First-principles data

amorphous Al2O3 with 7.2 F per nm², reaction F* + aniline → NHPh* + HF, 1.11 nm² cell by r²SCAN+rVV10 (remark: one patch of a glass that a learned potential made; the slab has a lower form) -> d$_{TS}$(H–F) of the bond formed in the reaction 1.01 Å, d$_{TS}$(N–Al) of the bond formed in the reaction 1.87 Å, H–N separation at the saddle point for the bond that breaks 1.56 Å, F–Al separation at the saddle point for the bond that breaks 2.31 Å, lower limit of the transition-state imaginary frequency 77 cm^-1, ZPE correction to E$_{TS}$ (reference: separated reactants) -0.03 eV
methylated amorphous SiO2 (a model of SiOCH), with 2.8 Si-CH3 and 1.4 OH per nm², carrying the product of O-H* + MoF6 → O-MoF5* + HF, reaction MoF5* + H2 → MoHF4* + HF, 1.45 nm² cell by r²SCAN+rVV10 (remark: one patch of a glass that a learned potential made; the slab may have a lower form) -> d$_{TS}$(H–F) of the bond formed in the reaction 1.21 Å, d$_{TS}$(Mo–H) of the bond formed in the reaction 1.89 Å, H-H separation in the transition state, bond broken in the reaction 0.95 Å, Mo–F separation at the saddle point for the bond that breaks 2.17 Å, lower limit of the transition-state imaginary frequency 711 cm^-1, ZPE correction to E$_{TS}$ (reference: separated reactants) 0.13 eV